DFT results

Compound, Space group, System, Functional, Remark, Result
MgP2O6, C2/m, on the lattice of MgAs2O6, DFT-HSE06, -, theoretical bandgap energy 6.33 eV
orthorhombic AlAs3Ga3Sb, Amm2, -, SCAN+rVV10, -, electron effective mass 0.06 m0
HgCu4, I4/m, -, AM05, -, formation energy 0.08 eV atom⁻¹
tetragonal Pd5SeZn, P4/mmm, -, DFT-PBEsol, -, volume 15.2 Å^3/atom
tetragonal AlTi3W2, P4/mmm, -, DFT-PBEsol, -, volume 15.7 Å^3/atom
orthorhombic GaO4Ta, Cmmm, -, WC, -, theoretical smallest direct gap 1.843 eV
rhombohedral BiO3Ti, R-3c, -, DFT-HSE06, -, theoretical bandgap energy 0.00 eV
trigonal Pt3SSe4Te, P3m1, -1% biaxial strain in the (0001) plane, DFT (LDA), -, "near-Fermi-level density of states (DOS, window half-width ≈ 0.2 eV) 0.233 states/eV per atom"
tetragonal AlRhW2, I4/mmm, -, SOGGA, -, "near-Fermi-level density of states (DOS, window half-width ≈ 0.2 eV) 0.601 states/eV per atom; average Fermi velocity 5.098 10⁵ m/s"
monoclinic GaO3Sc, C2/m, -, SevenNet-0+D3(BJ) (machine-learned potential), -, volume 12.0 Å^3/atom
orthorhombic GePd5PtSi2, Amm2, -, DFT-HSE06, -, volume 14.5 Å^3/atom
TaNiSi, F-43m, at 10 GPa, MACE-MPA-0 (machine-learned potential), -, volume 14.3 Å^3/atom
KMg4Bi3, P4/mmm, -, AM05, without LO-TO splitting, highest-frequency Γ mode without LO–TO splitting 257 cm-1
monoclinic As2In5PSb2, C2/m, -, DFT-r2SCAN, -, volume 24.7 Å^3/atom
cubic spinel Ga2O4Zn, -, -1% uniaxial strain along [111], r2SCAN+D3(BJ)-ATM, -, volume 10.2 Å^3/atom
Ti3MoRu2, Cmmm, -, PET-OMat-S (machine-learned potential), -, lowest optical-branch frequency at the BZ center (negative for an imaginary mode) 130.4 cm-1
trigonal AsIn2N, P3m1, -3% biaxial strain in the (10-10) plane, DFT-PBEsol, doubtful, electron-phonon resistivity at 300 K 62.9 μΩ·cm
monoclinic BiInS3, P21/m, -, DFT-PBEsol, -, formation energy -0.48 eV atom⁻¹
orthorhombic Al2AsSb, Pmn21, at 3 GPa, DFT-PBEsol, without LO-TO splitting, highest-frequency Γ mode without LO–TO splitting 372 cm-1
hexagonal BeKSb, P-6m2, -, MN12-L, -, electron effective mass 0.48 m0
LiNbO2, P63/mmc, +1% biaxial strain in the (10-10) plane, SOGGA, -, lowest optical-branch frequency at the BZ center (negative for an imaginary mode) 66.44 cm-1; average high-frequency dielectric constant 8.514; n∞ (orientational average) 2.918
tetragonal Cd4O8SiSn, I-4, -, PBEsol+D3(BJ), -, electron effective mass 0.23 m0
rhombohedral Ag2F6RbRh, R-3, +1.6% biaxial strain in the (11-20) plane, DFT-PBEsol, -, lowest optical-branch frequency at the BZ center (negative for an imaginary mode) 57.77 cm-1; average high-frequency dielectric constant 3.172; n∞ (orientational average) 1.781
tetragonal N2SnY2, I4/mmm, -, DFT-HSE06, -, "near-Fermi-level density of states (DOS, window half-width ≈ 0.2 eV) 0.126 states/eV per atom"
CaGeO3 perovskite, Pnma, +0.5% uniaxial strain along [001], HISS, -, theoretical bandgap energy 4.82 eV
trigonal Cu2Pb4SeTe5, P3m1, -, DFT-PBEsol, -, formation energy -0.17 eV atom⁻¹
B2 CoGa, Pm-3m, "+2% uniaxial strain along [001], other dimensions held", DFT-PBEsol, -, lowest optical-branch frequency at the BZ center (negative for an imaginary mode) 230.9 cm-1
LuNbO4, P21/c, -, DFT-PBEsol, -, Debye temperature ΘD from the average sound velocity 500.4 K
triclinic N4Nb4O3S, P1, -, DFT-PBEsol, -, ΔH_mix relative to NbNO (P21/c) and NbNS (P21/c) 105.5 meV/atom
Mg3CaO4, Pmmm, -, DFT-PBEsol, -, "lowest optical-branch frequency at the BZ center (negative for an imaginary mode) 156.7 cm-1; average lattice thermal conductivity at 300 K 11.32 W/mK; mean phonon thermal conductivity κph at 300 K, excluding phonon-isotope scattering 11.47 W/mK"
Sr3PdAs4, Immm, -1.2% biaxial strain in the (001) plane, DFT-r2SCAN, -, maximum first-shell Pd–neighbour separation r_max 2.502 Å; out-of-plane strain normal to (001) 0.980 %
rhombohedral GaLa4Mg3, R-3m, +3% uniaxial strain along [1-100], DFT-r2SCAN, without LO-TO splitting, highest-frequency Γ mode without LO–TO splitting 202 cm-1